The V_Al–F complex in Ti₂AlN (P6₃/mmc, No. 194) was studied in r²SCAN (remark: not checked against measurements), where its log10 of the vacancy concentration per host atom required to trap 50% of the F at 100 °C equals -28.0, its log10 of the vacancy concentration per host atom required to trap 50% of the F at 400 °C equals -15.8 and its log10 of the vacancy concentration per host atom required to trap 50% of the F at 800 °C equals -10.1.
Within r²SCAN, the F–vacancy complex in Os (osmium) (P6₃/mmc, No. 194) (remark: not checked against measurements) is found to have a log10 of the vacancy concentration per host atom required to trap 50% of the F at 100 °C of -72.6, a log10 of the vacancy concentration per host atom required to trap 50% of the F at 400 °C of -40.6 and a log10 of the vacancy concentration per host atom required to trap 50% of the F at 800 °C of -25.7.
Within PBEsol on rescaled r2SCAN geometries, the V_W–F complex in WSi₂ (tungsten silicide) (I4/mmm, No. 139) (remark: not checked against measurements) is found to have a log10 of the vacancy concentration per host atom required to trap 50% of the F at 100 °C of -60.5, a log10 of the vacancy concentration per host atom required to trap 50% of the F at 400 °C of -33.5 and a log10 of the vacancy concentration per host atom required to trap 50% of the F at 800 °C of -21.0.
The V_Ta–F complex in Ta₂AlC (P6₃/mmc, No. 194) was studied in r2SCAN+rVV10 on rescaled r2SCAN geometries (remark: not checked against measurements), where its log10 of the vacancy concentration per host atom required to trap 50% of the F at 100 °C equals -12.4, its log10 of the vacancy concentration per host atom required to trap 50% of the F at 400 °C equals -7.0 and its log10 of the vacancy concentration per host atom required to trap 50% of the F at 800 °C equals -4.6.
Within RPBE on rescaled r2SCAN geometries, the F–vacancy complex in Hf (hafnium metal) (P6₃/mmc, No. 194) (remark: not checked against measurements) is found to have a log10 of the vacancy concentration per host atom required to trap 50% of the F at 100 °C of -12.5, a log10 of the vacancy concentration per host atom required to trap 50% of the F at 400 °C of -7.3 and a log10 of the vacancy concentration per host atom required to trap 50% of the F at 800 °C of -4.9.
The V_C–F complex in HfC (hafnium(IV) carbide) (Fm-3m, No. 225) was studied in r2SCAN+rVV10 on rescaled r2SCAN geometries (remark: not checked against measurements), where its log10 of the vacancy concentration per host atom required to trap 50% of the F at 100 °C equals -67.5, its log10 of the vacancy concentration per host atom required to trap 50% of the F at 400 °C equals -37.0 and its log10 of the vacancy concentration per host atom required to trap 50% of the F at 800 °C equals -22.9.
The V_Si–F complex in NiSi₂ (nickel disilicide) (Fm-3m, No. 225) was studied in r²SCAN (remark: not checked against measurements), where its log10 of the vacancy concentration per host atom required to trap 50% of the F at 100 °C equals -17.2, its log10 of the vacancy concentration per host atom required to trap 50% of the F at 400 °C equals -10.0 and its log10 of the vacancy concentration per host atom required to trap 50% of the F at 800 °C equals -6.7.